[DFT-PBEsol] Mn2HfWO8 (Cmmm): wavenumber of the lowest-lying optical phonon at the Brillouin zone centre (negative if imaginary) = 58.95 1/cm
[DFT (LDA)] PdAgSn4 (P4/mmm, #123): wavenumber of the lowest-lying optical phonon at the Brillouin zone centre (negative if imaginary) = 49.42 1/cm